[DFT (PBEsol)] La2Ni2Ga(010) surface in C2/c, 11.0 Å film: work function φ = 3.0 eV
[optB88-vdW] Y2SSeH2 in P-3m1, (11-20) surface, 5.6 Å film (remark: doubtful: it includes the strain energy of another functional's geometry): specific surface energy = 1.4 J m-2
[DFT (r2SCAN)] AgBi2S3F(010) surface in P21/m, 9.8 Å film: ionization energy = 5.0 eV
[DFT (r2SCAN)] CrFe2Rh3(010) surface in Cmmm, 16.8 Å film (remark: doubtful): density of states N(E) averaged over approximately EF ± 0.2 eV = 0.960 states/eV per atom, spin polarization ratio near the Fermi energy = -23.87 %, max. atomic spin moment ms = 3.364 μ_B
[HSE12s] BaVAs2O8(100) surface in C2/m, 8.2 Å film: max. atomic spin moment ms = 0.261 μ_B
[DFT (r2SCAN)] ZrTi6Sn4 in R-3m, neutral native Sn interstitial (Sn_i), 33-atom cell: maximum displacement of a host atom from its unrelaxed position = 0.458 Å
[HSEsol] Mg4Pd2Sn5 in P2/m, neutral Mg vacancy (V_Mg) (next to 4 Pd), 33-atom cell: density of states N(E) averaged over approximately EF ± 0.4 eV = 0.326 states/eV per atom
[rVV10] K3TiNb2O9 in P-3m1, neutral K vacancy (V_K) (site 2 of 2), 30-atom cell, from the pure elements (remark: doubtful: it includes the strain energy of another functional's geometry): defect formation energy = 4.7 eV
[rMS-RPBEl] Fe3Co2Pd(101) surface in P4/mmm, 10.4 Å film (remark: doubtful: it includes the strain energy of another functional's geometry): specific surface energy = 2.2 J m-2
[r²SCAN+rVV10] Pt3Ni in P-6m2 (remark: doubtful: the run may have ended in a false, metastable or unconverged electronic or spin state): density of states N(E) averaged over approximately EF ± 0.4 eV = 1.117 states/eV per atom, spin polarization ratio near the Fermi energy = -42.44 %, max. atomic spin moment ms = 1.122 μ_B
[DFT (PBEsol)] Ni2AuCu in I-4m2: unit-cell edge length a = 3.668 Å, lattice constant c = 7.296 Å, D_calc = 12.79 g/cc, mean nearest-neighbour distance = 2.587 Å, min. internuclear distance = 2.587 Å
[hybrid DFT (HSE06)] cubic magnesium germanide, Be at the Mg position (Be_Mg), 1 in 32 (remark: doubtful: it includes the strain energy of another functional's geometry): energy of substitution = 1.6 eV
[DFT (r2SCAN)] TiV in P4/nmm, Nb substituting for Ti, 1 in 16 (remark: doubtful: the result may have an error that comes from the set-up or the analysis): average distance from the dopant site to its 13 nearest neighbors = 2.910 Å
[DFT (PBEsol)] Ti2Al(001) surface in Pnma, 12.6 Å film: specific surface energy = 2.1 J m-2
[DFT (r2SCAN)] MgLa3Ag4 in P4/mmm: unit-cell edge length a = 3.658 Å, lattice constant c = 15.16 Å
[hybrid DFT (HSE06)] ordered Ge0.5625Si0.4375 in Pmm2, neutral Si vacancy (V_Si) (site 4 of 7), 32-atom cell: calculated energy separation between the highest filled and lowest empty states = 0.000 eV
[DFT (r2SCAN)] Ca2Ru2O7 in I41/amd, P at the O position (P_O) (next to 2 Ru), 1 in 28: unit-cell edge length a = 7.277 Å, lattice constant c = 10.21 Å, average distance from the dopant site to its 2 nearest neighbors = 2.059 Å, ΔV_atom/V_atom = 3.024 %
[mBEEF] Hf2Pt2InSb in I-42d (remark: doubtful): average electron effective mass = 0.80 m0
[DFT (LDA)] Sn2GeSi4C3 in Cm (remark: doubtful: it includes the strain energy of another functional's geometry): formation energy from the elements = 0.3 eV atom⁻¹
[r²SCAN+D3(BJ)+SOC] Ag4CuAl3 in P2/m, neutral Ag vacancy (next to 4 Ag, 4 Al and 4 Cu), 32-atom cell: density of states N(E) averaged over approximately EF ± 0.4 eV = 0.254 states/eV per atom
[DFT (r2SCAN)] InAl5As6 in C2, neutral As vacancy (V_As) (next to 3 Al and 1 In), 48-atom cell, from the pure elements: defect formation energy = 3.9 eV
[DFT (r2SCAN)] Ti2MnFe in Fm-3m, (110) surface, 8.3 Å film (remark: doubtful): mean nearest-neighbour distance = 2.542 Å, film thickness (nucleus to nucleus) = 6.723 Å, min. internuclear distance = 2.499 Å
[r²SCAN+D3(BJ)-ATM] Ti4InC2P in P-6m2, Sc at the Ti position (Sc_Ti) (site 2 of 2), 1 in 16: density of states N(E) averaged over approximately EF ± 0.4 eV = 0.464 states/eV per atom
[DFT (r2SCAN)] TiVO3 in R32, neutral O vacancy (Vac_O) (site 1 of 2), 40-atom cell (remark: not the ground state): density of states N(E) averaged over approximately EF ± 0.4 eV = 0.282 states/eV per atom, spin polarization ratio near the Fermi energy = -27.64 %, total spin magnetic moment of the cell = 16 μ_B, max. atomic spin moment ms = 1.852 μ_B
[DFT (r2SCAN)] iron(II) niobate(001) surface in C2/m, 11.9 Å film: specific surface energy = 1.1 J m-2
[hybrid DFT (HSE06)] Sc2Pd2Sn(0001) surface in R-3m, 4.9 Å film (remark: doubtful: it includes the strain energy of another functional's geometry): specific surface energy = 1.3 J m-2
[DFT (PBEsol)] BaZn2Sb2 in Pnma, K substituting for Ba, 12.5% K: calculated energy separation between the highest filled and lowest empty states = 0.000 eV
[rev-vdW-DF2] 4H-niobium diselenide in P-6m2: density of states N(E) averaged over approximately EF ± 0.4 eV = 0.745 states/eV per atom
[DFT (r2SCAN)] TaMo3 in P4/mmm, neutral Ta-on-Mo antisite (next to 8 Mo), 32-atom cell: average displacement of first-nearest-neighbor atoms away from the defect site = 0.023 Å, maximum displacement of a host atom from its unrelaxed position = 0.023 Å
[DFT (PBEsol)] SrPdAuGa2 in Cmme, Pt substituting for Pd, 1 in 6: density of states N(E) averaged over approximately EF ± 0.4 eV = 0.498 states/eV per atom
[DFT (PBEsol)] Ta2W2MoRu5 in P2/m, neutral Ta vacancy (V_Ta), 30-atom cell, from the pure elements: defect formation energy = 1.9 eV
[SevenNet-0+D3(BJ) (machine-learned potential)] Y2VAsO8 in I-4m2: volume = 13 Å³ per atom